Computed values

1. IrAl3 in P63/mmc, Na3As-type structure, in tension along [0001], other stresses relaxed: r²SCAN transverse strain (along [2-1-10], at 15% tensile strain) -1.3 %, transverse strain (along [2-1-10], at 17.5% tensile strain) -1.4 %
2. a-InZnO (In:Zn = 1:2), O atom (bonded to 4 In at 2.15 to 2.20 Å), defect-free, quenched sample 4: HSE06 on r²SCAN geometries (remark: such values missed their lab check; a learned potential made the glass) quadrupole coupling C_Q of ¹⁷O -0.52 MHz
3. O_i near the a-HfO<sub>2</sub>/a-In<sub>3</sub>GaZn<sub>2</sub>O<sub>8</sub> interface, 5.1 Å into the amorphous HfO2 from interface 1, bonded to 3 Hf + 1 O at charge +2, bonded to 3 Hf at charge -2: HSE06 (remark: one site in one model; the defect moves or rebonds away from this site; this method missed its lab check) isotropic O-17 hyperfine coupling of the atom with the most spin (charge state -1) -53.3 MHz
4. fourth first-order saddle point for rupture of the Si-O bond of the Si(OSiH<sub>3</sub>)F<sub>2</sub>-OSiH<sub>3</sub> cluster (a model of SiO<sub>2</sub>) by F⁻ in aqueous solution, 2 further explicit waters, etchant at 1 mol/L, associative path; at this point: Si-O breaks: ωB97M-V/SMD//B3LYP-D4 Si-O Wiberg bond order (bond to the leaving group) 0.14, intrinsic atomic orbital charge on the central Si 1.96 e, intrinsic atomic orbital charge on the leaving O -0.88 e